DFT results

Calculations on an O atom (bonded to 1 In, 1 Ga and 1 Zn; 3.52 Å from the defect) at an O vacancy (charge 0; the missing O was bonded to 2 In and 1 Zn; nearest metals Zn at 1.7 Å, In at 1.8 Å, In at 2.3 Å, Ga at 3.2 Å and Ga at 3.2 Å) in amorphous InGaZnO4 (cooled at 270 K/ps) with LAK on r²SCAN geometries (remark: such values missed their lab check; a learned potential made the glass) yield a ¹⁷O quadrupolar coupling constant C_Q of 5.03 MHz.